Simulation summary

Formula, Symmetry, Functional, Result
Cs2CaTe2, P-3m1, r²SCAN+rVV10, formation energy -1.3 eV/atom
Ba4Al2Hf2O11, R-3m, r2SCAN meta-GGA, volume 15 Å³/atom
H in Rh containing 100 ppm Ir at 170 °C, -, PBE with harmonic transition-state theory and trapping, log10 of the apparent D in m²/s -11.82; log10 of the permeability in mol/(m s Pa^½) -14.70
Hf2CuCd(001), P4mm, RPBE, adsorption energy of H by RPBE -0.24 eV; adsorption energy of CH3 by RPBE 0.96 eV; adsorption energy of H less that of CH3 by RPBE -1.20 eV